Calculated properties

O vacancy near the amorphous SiO2/amorphous InGaZnO4 interface (model 2), 0.5 Å into the amorphous InGaZnO4 from interface 2, total charge 0, reaction: among the atoms of the O vacancy + H2, a step that breaks In-Si, Zn-O and H-H and forms In-O, In-O, In-O, In-H, Zn-O, Zn-O and Si-H
functional: RPBE
remark: one path at one site in one model; a more direct path may be much lower; not checked against measurements
E_TS − E_IS: 1.29 eV
activation energy for the reverse reaction, E_a,r: 2.18 eV

InGaZnO4 (P2/m), Zn_{Ga}–Zn_{Ga}, Ga and Zn ordered in rows, charge -1, spin 1/2, about Cs symmetry, nucleus: Zn with 4 O at 1.94 to 2.00 Å, 2.46 Å from the atom with the most spin
functional: HSE06 hybrid DFT
remark: the isotropic part lacks core polarization
zinc-67 hyperfine interaction along the principal axis of weakest coupling: -18.4 MHz
⁶⁷Zn HFC tensor eigenvalue of intermediate magnitude: -27.2 MHz
largest-magnitude principal value of the ⁶⁷Zn hyperfine tensor: -27.2 MHz

bromellite (BeO), Cu_{Be}
functional: G₀W₀@r²SCAN + r²SCAN relaxation energies
remark: less sure for a partly filled d or f shell; a charge may not be stable; an unsure finite-size correction; the host's gap may be too narrow; not converged with the cell's size; not checked against measurements
trap level E_t − E_v (-/3-): 10.44 eV

neutral C atom interacting with a neutral Ba atom in vacuum, lowest-energy electronic solution found, interaction potential in units of the bare nucleus–nucleus Coulomb energy
functional: scalar-relativistic r²SCAN
remark: not checked against measurements
Coulomb screening factor for atoms 0.45 Å apart: 0.0874
Coulomb screening factor for atoms 0.5 Å apart: 0.0722
Coulomb screening factor for atoms 0.6 Å apart: 0.0497
Coulomb screening factor for atoms 0.7 Å apart: 0.0353
Coulomb screening factor for atoms 0.8 Å apart: 0.0256
Coulomb screening factor for atoms 0.9 Å apart: 0.0184

4H-SiC (P63mc), Y_{C}, 4H structure, yttrium relaxes away from the quasi-cubic carbon site, net charge +2, 1 electron unpaired
functional: r2SCAN meta-GGA
distance r(Y–Si) to the nearest Si (counting atoms neighbouring Y or its initial position): 2.36 angstrom
radial force constant for the shortest Y–Si contact (counting Si atoms neighbouring Y or its unrelaxed site): 14.7 eV/Å²
distance r(Y–Si) to the 2nd nearest of the Si atoms adjacent to Y or to its site before relaxation: 2.37 angstrom
longitudinal force constant between Y and the 2nd nearest of the Si atoms neighboring it or its starting site: 17.6 eV/Å²
d(Y–C) for the 2 closest C neighboring Y or its starting site: 2.46 angstrom
spring constant for stretching between yttrium and each of the 2 closest carbon atoms adjacent to it or to its initial position: 5.3 eV/Å²

quartz (SiO2) (P3221), Mg_{Si}–C_{O}, charge state 0, C1 symmetry
functional: HSE06 at r²SCAN's lattice
remark: the ground state's spin is unsure
d(C–O) at the defect: 1.353 angstrom

gas-phase reaction NH3 + Si(CH3)(OSiH3)3 → CH4 + Si(NH2)(OSiH3)3, second reactant: a molecular model of a methyl; surface modeled: a low-k organosilicate
functional: ωB97X-D3(BJ)
entropy of reaction at 298 K and 1 bar: 8.3 J/(mol K)
vibrational zero-point term in Δ_rH: -1.6 kJ/mol

β-Si3N4(0001) with 6.0 OH and 6.0 NH per nm², reaction O-H* + HfCp2Cl2 → O-Hf(C5H5)2Cl* + HCl (HfCp2Cl2 = dichlorobis(cyclopentadienyl)hafnium), 1.50 nm² cell, gas at 10 Pa
functional: transition-state theory on HSE06-D3(BJ)//r²SCAN+rVV10
remark: r2SCAN+rVV10 missed its lab check on sticking probabilities; the saddle may be that of another motion; the slab has a lower form
Arrhenius activation energy at 250 °C, relative to the adsorbed state: 0.80 eV
log10 k_fwd (k_fwd in s⁻¹, adsorbed reactant) at 250 °C: 5.2
log10(k_rev/s⁻¹) at 250 °C: 9.0
lg of the reactive collision probability at the surface at 250 °C: -5.1

Rh (Fm-3m), suspended (110)-oriented film, 1.21 nm in thickness,, thickness: 9 atomic layers, top-side adsorbate: ordered O at 9.8 atoms/nm², temperature: 300 K, transport direction: [1-10], partitioning: atomic-sphere projection
functional: r2SCAN meta-GGA
remark: magnetic here, unlike the bulk, perhaps spuriously; functionals differ widely on its moments; another spin state competes
G_layer/G_total (ballistic, layer 6 from the top): 11.0 %
G_layer/G_total (ballistic, layer 7 from the top): 10.0 %
G_layer/G_total (ballistic, layer 8 from the top): 10.3 %
G_layer/G_total (ballistic, layer 9 from the top): 10.8 %

water-induced Si–Sn bond scission in aqueous SiH2(OH)-SnH3 (a molecular model of SiGeSn), in neat water with 3 additional explicit waters, direct route without adduct formation
functional: ωB97M-V/C-PCM//B3LYP-D4
remark: this method missed its lab check
overall free-energy barrier ΔG‡ (25 °C, largest climb from the reactants or any earlier minimum): 59.0 kJ/mol
decadic logarithm of the Eyring–Polanyi rate per bond in s⁻¹ at 25 °C in neat water: 2.5

a parallel bilayer of HfSe2 on GaSe in AbbA AbC stacking, sites lettered from the bottom, anions in capitals, strained to a common lattice
functional: rev-vdW-DF2
remark: not checked against measurements
out-of-plane potential difference (top minus bottom, in vacuum): -126.6 mV

amorphous indium-zinc oxide (1:3 In:Zn), O atom (bonded to 1 In and 3 Zn; 2.92 Å from the defect) at interstitial H (charge -1; as H on metal; nearest metals Zn at 1.7 Å, Zn at 1.7 Å, Zn at 2.9 Å, In at 2.9 Å and Zn at 3.1 Å)
functional: r2SCAN meta-GGA
remark: such values missed their lab check; a learned potential made the glass; usually not the lowest form at this charge
¹⁷O C_Q: 2.13 MHz
quadrupolar asymmetry parameter η_Q: 0.78

the reaction Ti(C6H6)(NH2)* → Ti(NH2)* + C6H6* on N/Ti-terminated TiN(100)
functional: harmonic transition-state theory on rev-vdW-DF2
remark: this method missed its lab check on barriers
log10(k_f/s⁻¹) at 200 °C: -5.8
log10(k_f/s⁻¹) at 300 °C: -2.3
log10(k_f/s⁻¹) at 400 °C: 0.1
log10 of the reverse reaction rate per site in s⁻¹ at unit coverages and 300 °C: 11.7

the intermediate in the aqueous cleavage of the As-O bond of As(OH)2-OAs(OH)2 (a cluster model of the native oxide of a III-V compound of As) by acid hydrolysis with H3O⁺, 3 further explicit waters, etchant at 1 mol/L, associative path; at this point: adduct
functional: B3LYP-D4/C-PCM
length of the As–O bond to the leaving group: 2.230 angstrom

zincblende AlN with 37.5% Sc cation substitution, no applied stress, one SQS realization with cell contents Al30Sc18N48
functional: r²SCAN+rVV10
unit-cell parameter a: 4.551 angstrom

gaseous CH3C(CH2)(CH3)C(O)OH
functional: ωB97M-V//ωB97X-D3(BJ)
remark: not checked against measurements
adiabatic ionization energy (rearranged cation): 6.62 eV

Br⁺ fragment ion production via e⁻ + SnClBr3 → SnClBr2 + Br⁺ + 2e⁻ in the gas phase
functional: CCSD(T)//ωB97X-D3(BJ)
remark: not checked against measurements
thermochemical onset at 0 K: 14.67 eV

AlMe3 adsorbed on a free monolayer of MoSe2, intact molecule, surface coverage 0.66 nm^-2
functional: r²SCAN+rVV10
E_def(surface): 0.01 eV
ΔE_def of the adsorbate: 0.09 eV
interaction energy between the distorted adsorbate and distorted surface: -0.64 eV
nonlocal correlation contribution to the adsorption energy (dispersion): -0.34 eV

Si, O_{i}–C_{i}, net spin moment: 1 μB for charge +1, 0 μB for charge 0
functional: HISS + one-dimensional multiphonon theory with HSE06 coupling
remark: other routes probably dominate; such values missed their lab check badly, and real capture can be far faster
direct multiphonon electron capture cross-section at 300 K, charge state +1: 2.4e-21 cm²
direct NMP hole capture cross section, 300 K, charge state 0: 2.9e-18 cm²

free-standing (011) slab of monoclinic (P21/c) ZrO2 with 12 cation layers, unpassivated
functional: PBEsol in Quantum ESPRESSO on r²SCAN+rVV10 geometries
remark: not checked against measurements
surface energy σ (mean of both faces): 1.51 J/m²

fluorine substituting for oxygen in amorphous indium gallium zinc oxide (In:Ga:Zn = 1:1:2), E_F = E_CBM, chemical potentials from ½F2 and ½O2, O site with bonds of 1.92 Å to Ga, 1.94 and 2.03 Å to Zn and 2.20 Å to In before substitution
functional: r2SCAN meta-GGA
remark: a learned potential made the glass; not checked against measurements; one site in one model
E^f (q = +1): -0.87 eV

reaction Ti(N(CH3)2)3* → Ti(N(CH3)2)2* + N(CH3)2* on Si-terminated C54-TiSi2(111)
functional: optB88-vdW//rev-vdW-DF2
remark: the same calculation in rev-vdW-DF2 missed its lab check; no saddle, as the path falls straight to the products
energy barrier of the proposed pathway from the adsorbed reactant: 0.24 eV

amorphous 3:1:1 indium-gallium-zinc oxide, 10 O atoms (those within 4 Å of the defect) at an O vacancy (charge +2; the missing O was bonded to 3 In; nearest metals In at 2.2 Å, In at 2.2 Å, In at 2.7 Å, In at 3.4 Å and In at 3.6 Å)
functional: r2SCAN meta-GGA
remark: not checked against measurements; a learned potential made the glass; includes a lasting rearrangement of the glass; without the cell's charged background, about 0.2 eV higher per unit of positive charge
mean O 1s ΔBE (initial state, same atoms, defective minus defect-free): 0.21 eV

amorphous 1:3:2 indium-gallium-zinc oxide, O atom (of a hydroxyl; neighbours Zn at 2.04 Å (which has 4 O), In at 2.13 Å (5 O), Zn at 2.36 Å (5 O); H at 0.971 Å; 0.97 Å from the defect) at interstitial H (charge +1; as a hydroxyl; nearest metals Zn at 2.4 Å, Zn at 2.5 Å, In at 2.6 Å, Zn at 2.7 Å and Zn at 3.0 Å)
functional: r²SCAN ΔSCF
remark: a learned potential made the glass; without the cell's charged background, about 0.2 eV higher per unit of positive charge
O 1s chemical shift in binding energy, referenced to the average of all O sites in the defect-free film: 1.26 eV

bare Ir(111), C atom (bonded to F and 2 C, and to Ir of the surface; one of 2 alike) of intact adsorbed hexafluorobutadiene, coverage 0.98 per nm²
functional: r²SCAN ΔSCF on r²SCAN+rVV10 geometries
remark: its lab check passed, but had no case like this
C 1s XPS peak position on a Fermi-referenced binding-energy scale calibrated with one measured line: 285.29 eV

Sc3MgRu2 (P4/mmm), monocrystalline with (110) top facet, current flow along [1-10], zero surface specularity
functional: r²SCAN + a Boltzmann size-effect model
remark: not checked against measurements; its bulk resistivity comes from a calculation that missed its lab check
thin-film resistivity at 295 K and 5 nm thickness: 32.8 μΩ-cm
thin-film resistivity at 295 K and 10 nm thickness: 22.5 μΩ-cm
thin-film resistivity at 295 K and 20 nm thickness: 17.2 μΩ-cm

bare Cu(110) surface, recoil ejection of Cu from the surface, kick 25° from the outward normal at a random open azimuth to the Cu atom, which has 7 Cu-Cu bonds to the surface and is outermost, 0.72 nm² cell at 0 K
functional: r2SCAN meta-GGA
remark: this method missed its lab check on differences between elements' cohesive energies
energy cost of removing a neutral copper atom with all atomic positions fixed: 4.24 eV

second transition state in the aqueous oxidation of the Si-Si bond of SiH2(OH)-Si(SiH3)2GeH3 (a cluster model of SiGe) by HO2⁻, 3 further explicit waters, etchant at 1 mol/L, multistep oxidation; at this point: Si-O forms, Si-Si breaks, O-O breaks and H transfer
functional: ωB97M-V/SMD//B3LYP-D4
WBI of the Si–Si bond to the leaving group: 0.60
partial charge on the central Si from IAO population analysis: 1.09 e
partial charge on the leaving silicon from intrinsic atomic orbital analysis: -0.18 e

gaseous SiF2(OH), name: difluoro(hydroxo)silicon
functional: binary-encounter-Bethe (BEB) theory on Hartree-Fock orbitals with an ωB97M-V threshold
remark: not checked against measurements
total cross section for ionization by electron impact at 70 eV: 5.55 Å²
total cross section for ionization by electron impact at 100 eV: 5.85 Å²
total cross section for ionization by electron impact at 200 eV: 5.22 Å²
total cross section for ionization by electron impact at 500 eV: 3.37 Å²
total cross section for ionization by electron impact at 1000 eV: 2.13 Å²

single W adatom on Ta(110) with Co in a quarter of its top layer
functional: r²SCAN+rVV10
remark: this method missed its lab check on metal adatoms; the adatom is metastable, as it's lower once it enters or rearranges the surface; the slab's magnetism may be an artefact; the added element's arrangement is assumed
atomic adsorption energy with respect to the isolated atom (negative means binding): -6.752 eV

c-In2O3, V_{O}–V_{In}, charge 0, spin 1/2, on the In site with 6 O at a mean 2.19 Å, about C1 symmetry, nucleus: In with 6 O at 2.11 to 2.22 Å, 4.66 Å from the atom with the most spin
functional: DD-PBE0 on HSE06 geometries
remark: this charge is never the stable one; the isotropic part lacks core polarization
indium-115 isotropic HFC constant: -11.7 MHz
anisotropic ¹¹⁵In hyperfine interaction constant b (A∥ = a + 2b): 0.54 MHz

gas-phase reaction BMe2(iBu) → BMe2 + iBu
functional: CCSD(T)//PBE0-D3(BJ)
remark: not checked against measurements
reaction enthalpy for bond cleavage at 298 K: 420.1 kJ/mol